Computed values

MEAM (force field) predicts that a (001) slab of orthorhombic MnFe2 in Fmmm, orthorhombic (17.8 Å thin film) has an E_surf of 2.31 J/m². LDA predicts that a (100) slab of tetragonal TiGeSb in P4/nmm, tetragonal (5.5 Å thin film) (remark: doubtful: it includes the strain energy of another functional's geometry) has an E_surf of 1.68 J/m². LDA gives cubic CdO in Fm-3m, cubic (remark: doubtful) a N(E) within ~0.4 eV of EF of 0.047 states/eV per atom. LDA (VWN) predicts that monoclinic TiNbC2 in P2/m, monoclinic has a N(E) within ~0.4 eV of EF of 0.311 states/eV per atom. PBE+D3(BJ) gives Zn_{Sb} (next to 3 Se and 3 Te) in monoclinic ordered Sb2Se0.5Te2.5 in C2/m, monoclinic (1 in every 12 substituted) a cell parameter a of 7.231 Å, a unit cell dimension b of 4.228 Å, a unit-cell parameter c of 19.76 Å, an average distance from the impurity site to the 6 nearest atoms of 2.896 Å and a volume change per atom of -1.743 %. PBE gives tetragonal WMoGeSi3 in P4mm, tetragonal a calculated E_gap of 0.00 eV. r2SCAN gives the (010) surface of PdNiGeSi in Pmn21 (11.5 Å film) a N(E) within ~0.2 eV of EF of 0.495 states/eV per atom. r2SCAN predicts that neutral Ge_{Pd} in MnP-type PdGe (Ge-rich limit, 32-atom supercell) has an E_f of 1.78 eV.